crystal & space group & case & method & remark & result \\
\hline
indium gallium zinc oxide & P2/m, monoclinic & Os-for-Ga substitution, Ga and Zn ordered in rows, charge 0, spin 3/2, about Cs symmetry, nucleus: O with 2 Zn at 1.96 Å, 1 Ga at 2.00 Å and 1 Os at 2.22 Å, 2.22 Å from the atom with the most spin & r2SCAN on HSE06 geometries & in a test radical the isotropic part was over 25% off the all-electron value & isotropic part of the ¹⁷O hyperfine tensor -42.1 MHz; anisotropic part b of the ¹⁷O hyperfine interaction (A∥ = a$_{iso}$ + 2b) -4.79 MHz \\
HfSiO4 & I41/amd & Al on Si's site next to P on Si's site, charge -1, spin 1/2, about C1 symmetry, nucleus: O with 1 P at 1.69 Å and 2 Hf at 2.11 to 2.17 Å, 1.69 Å from the atom with the most spin & PBEsol on HSE06 geometries & this charge is never the stable one & isotropic part of the ¹⁷O hyperfine tensor -139 MHz; anisotropic part b of the ¹⁷O hyperfine interaction (A∥ = a$_{iso}$ + 2b) -24.7 MHz; ¹⁷O quadrupolar coupling constant C$_Q$ -3.91 MHz; integrated spin magnetization in the atom's Voronoi volume 0.163 electrons \\